First-principles data

the gas-phase dissociative ionization e⁻ + NbF5(PMe3) → NbF5⁺ + PMe3 + 2 e⁻ by PBE0-D3(BJ)//ωB97X-D3(BJ) (remark: not checked against measurements) → thermodynamic threshold (T = 0 K) 14.32 eV
gas-phase dissociative electron attachment e⁻ + SbCl3(PMe3) → SbCl2(PMe3) + Cl⁻ by r²SCAN-D4//ωB97X-D3(BJ) (remark: not checked against measurements) → thermodynamic threshold (T = 0 K) -0.22 eV
PF3⁺ + Cr(CO)5 + 2e⁻ fragmentation channel of gas-phase Cr(CO)5(PF3) under electron impact by PBE0-D3(BJ)//ωB97X-D3(BJ) (remark: not checked against measurements) → thermodynamic threshold (T = 0 K) 12.98 eV
the gas-phase dissociative ionization e⁻ + SiH3(NMe2) → SiH3 + NMe2⁺ (rearranged) + 2 e⁻ by CCSD(T)//ωB97X-D3(BJ) (remark: not checked against measurements) → thermodynamic threshold (T = 0 K) 9.56 eV
gas-phase ion-pair formation e⁻ + Si(NMe2)3(OH) → Si(NMe2)2(OH)⁻ + NMe2⁺ (rearranged) + e⁻ by ωB97M-V//ωB97X-D3(BJ) (remark: not checked against measurements) → thermodynamic threshold (T = 0 K) 8.91 eV
gas-phase electron-impact dissociative ionization AlCl2(OCH2CF3) + e⁻ → OCH2CF3⁺ (rearranged) + AlCl2 + 2e⁻ by CCSD(T)//ωB97X-D3(BJ) (remark: not checked against measurements) → thermodynamic threshold (T = 0 K) 12.93 eV
the gas-phase ion-pair formation e⁻ + CoCp(C2Me2) → Co(C2Me2)⁺ + Cp⁻ + e⁻, C2Me2: 2-butyne by ωB97M-V//ωB97X-D3(BJ) (remark: not checked against measurements; a ground state's spin is unsure) → thermodynamic threshold (T = 0 K) 7.93 eV
gas-phase dissociative ionization e⁻ + Nb(O)Et3 → Nb(O)Et2 + C2H5⁺ + 2 e⁻ by PBE0-D3(BJ)//ωB97X-D3(BJ) (remark: not checked against measurements) → thermodynamic threshold (T = 0 K) 10.75 eV